formula	space group	method	result
orthorhombic MgZn₂S₃	Cmc2₁, no. 36	r2SCAN	spontaneous polarization Ps 60.4 μC cm⁻²; ferroelectric switching barrier (upper bound) 135 meV per atom; upper bound on the polar well depth 135 meV per atom; intrinsic coercive field Ec (upper bound) 30.7 MV/cm; E_nonpolar − E_polar 135 meV per atom
Bi2TiO5	Cmc21	r2SCAN	spontaneous polarization Ps 36.6 μC cm⁻²; ferroelectric switching barrier (upper bound) 19.9 meV per atom; upper bound on the polar well depth 19.9 meV per atom; intrinsic coercive field Ec (upper bound) 8.5 MV/cm; E_nonpolar − E_polar 19.9 meV per atom
triclinic ZnSc₂VO₆	P1, no. 1	r2SCAN+U	spontaneous polarization Ps 115 μC cm⁻²; ferroelectric switching barrier (upper bound) 164 meV per atom
orthorhombic lanthanum zirconium oxide (La₂Zr₂O₇)	Cmc2₁, no. 36	r2SCAN	spontaneous polarization Ps 14.3 μC cm⁻²; ferroelectric switching barrier (upper bound) 33.6 meV per atom; upper bound on the polar well depth 33.6 meV per atom; intrinsic coercive field Ec (upper bound) 39.3 MV/cm; E_nonpolar − E_polar 33.6 meV per atom